Within r2SCAN+D3(BJ), Mg2Cl3Br (Pmm2) is found to have a computed band-gap energy of 4.8 eV.